t-HfO₂ (space group P42/nmc) with 6.25% Al on cation sites, 1.56% compensating V_O and 1.56% uncompensated V_O, each per O site, fully relaxed Hf₃₀Al₂O₆₂ supercell, one special quasi-random structure by HSE06 (remark: not checked against measurements; the tetragonal cell is distorted, and is tetragonal only on average; the cell is held, and may deform if free) -> mean optical dielectric constant 4.47
dissociation NiO(Me-amd)* → NiO* + Me-amd* on the Ni(111) surface, Me-amd: N,N'-dimethylacetamidinate by rev-vdW-DF2 (remark: this method missed its lab check) -> E_a from the adsorbed reactant 0.78 eV
Cl₃Hf (space group P6₃/mcm) by RPBE//rev-vdW-DF2 (remark: not checked against measurements; has imaginary modes; open d shells are described poorly without a U) -> formation energy per atom -1.61 eV per atom; vs lab value: Cl3Hf (phase not stated): formation enthalpy -778 kJ/mol
the reaction Rh(CH2CHCH2)3* + H* → Rh(CH2CHCH2)2* + CH3CHCH2* on Rh(211) by rev-vdW-DF2 (remark: this method puts whole depositions too far uphill) -> ΔE_rxn (species adsorbed separately) -0.84 eV
β-Si₃N₄(0001) covered with NH₂ (6.0 nm⁻²) and NH (6.0 nm⁻²), band of the bend of NH bonded to two Si (the lower in wavenumber of 2 such; 2 modes per cell) at the reacting site before the step N-H* + MoCl5 → N-MoCl4* + HCl, cell area 1.5 nm² by r²SCAN+rVV10 (remark: not checked against measurements) -> IR intensity per cell with the field normal to the surface 1.4 km/mol
interstitial H in amorphous InGaZnO4 (cooled at 3 K/ps), Fermi level at the conduction band minimum, against ½H2 by HSE06 (relaxed in HSE06) (remark: a learned potential made the glass; not checked against measurements; some of its traps are shallow in r2SCAN, and may ionise in a larger cell) -> σ of the defect formation energy E^f over all sampled sites for q = -1 0.32 eV
CuCl₂ (001) surface, reaction Cu* + NH3(g) → Cu(NH3)* at a top Cu atom (originally bonded to 4 Cl), 1.67 nm² surface cell by rev-vdW-DF2//r²SCAN+rVV10 (remark: not checked against measurements; a lower magnetic state may exist; its electronic state is in doubt) -> reaction energy ΔE for taking up the ligand -0.17 eV
an As dangling bond (backed by one As, one Ga and one In) near the interface of Al2O3 on As-terminated In0.5Ga0.5As(001), 1.3 Å into the In0.5Ga0.5As from interface 1, the upper As-terminated (001) face of In0.5Ga0.5As against Al2O3, total charge 0, reaction: As• + H2O → As-OH + H by r2SCAN (remark: one path at one site in one model; the released atom ends up bonded, not free; an end point may not be fully relaxed; more than one step, with one saddle converged; the path dips below its start; only H's modes are counted; not checked against measurements) -> zero-point vibrational energy (ZPVE) correction to the forward barrier height, with H -0.244 eV, change in forward barrier height due to zero-point energy, deuterated -0.173 eV, zero-point shift of the backward barrier, protium -0.068 eV, ZPVE correction to the reverse reaction barrier with D -0.048 eV, ZPE correction to the reaction energy (H) -0.176 eV, zero-point energy contribution to ΔE of reaction, with deuterium -0.124 eV
w-ZnO:Mg with Mg at 16.7% of cation sites, uniform switching path through layered-hexagonal, (0001) film, ε_biax = +1%, one quasirandom Zn₄₀Mg₈O₄₈ cell by r²SCAN+rVV10 (remark: this method missed its lab check; real films switch at far lower fields) -> forward-switching intrinsic E_c, from the steepest gradient of the energy–polarization path 20.9 MV/cm, backward intrinsic coercive field (maximum-slope estimate from the switching path) 20.9 MV/cm
bare W(110), ethanol adsorbed, 1.13 nm² cell by transition-state theory on optB88-vdW//r²SCAN+rVV10 (remark: not checked against measurements) -> E_a(molecular desorption, 250 °C) in the Arrhenius rate law 0.90 eV, log10 of the rate constant for non-dissociative desorption in s⁻¹ at 150 °C 5.6, log10 of the rate constant for non-dissociative desorption in s⁻¹ at 250 °C 7.7, log10 of the rate constant for non-dissociative desorption in s⁻¹ at 350 °C 9.1, log10 of the rate constant for non-dissociative desorption in s⁻¹ at 450 °C 10.0
single Co adatom on Mo(110) with Ni in a quarter of its top layer by transition-state theory on r²SCAN+rVV10 (remark: not checked against measurements; the added element's arrangement is assumed) -> site-to-site jump frequency per path along the easiest direction at 25 °C 0.72 s⁻¹, site-to-site jump frequency per path along the easiest direction at 100 °C 270 s⁻¹, site-to-site jump frequency per path along the easiest direction at 250 °C 240000 s⁻¹, site-to-site jump frequency per path along the easiest direction at 400 °C 1e+07 s⁻¹
a-HfO₂ with an OH site density of 6.7 sites/nm², (cyclopentadienyl)tris(dimethylamido)hafnium adsorbed on a full inhibitor layer of pyrrole (bound by pyrrole + OH* → C4H4N* + H2O; 3.3 per nm²), less one molecule per cell,, 1.19 nm² supercell by transition-state theory on HSE06-D3(BJ)//r²SCAN+rVV10 (remark: not checked against measurements; one patch of a glass that a learned potential made; with estimated vibrations) -> E_a(molecular desorption, 250 °C) in the Arrhenius rate law 1.48 eV, log10 of the rate constant for non-dissociative desorption in s⁻¹ at 150 °C 1.4, log10 of the rate constant for non-dissociative desorption in s⁻¹ at 250 °C 4.8, log10 of the rate constant for non-dissociative desorption in s⁻¹ at 350 °C 7.1